Calculated properties

[HSE06 on r²SCAN geometries] amorphous InGaZnO4 quenched at 270 K/ps, O atom (bonded to 3 Ga; 2.22 Å from the defect) at an O vacancy holding one H (charge -1; as H on metal; the missing O was bonded to 2 In and 2 Ga; nearest metals Ga at 1.8 Å, Ga at 2.3 Å, In at 2.5 Å, Zn at 3.4 Å and In at 3.5 Å) (remark: such values missed their lab check; a learned potential made the glass; the structure isn't a minimum in HSE06; it may ionize in a larger cell; metals trap two of the electrons, and in HSE06 such forms are almost never as stable as charge +1; includes a lasting rearrangement of the glass): C_Q(¹⁷O) = 5.32 MHz